{"formula": "germanium", "sg": "Fd3̄m, cubic", "case": "under uniaxial compression along [111], all other stress components relaxed", "xc": "r2SCAN", "d(Ge–Ge) of the most stretched bond at a compressive strain of 0% [angstrom]": 2.460, "d(Ge–Ge) of the most stretched bond at a compressive strain of 0.8% [angstrom]": 2.458, "d(Ge–Ge) of the most stretched bond at a compressive strain of 2% [angstrom]": 2.455, "d(Ge–Ge) of the most stretched bond at a compressive strain of 4% [angstrom]": 2.451, "d(Ge–Ge) of the most stretched bond at a compressive strain of 6% [angstrom]": 2.448, "d(Ge–Ge) of the most stretched bond at a compressive strain of 8% [angstrom]": 2.446}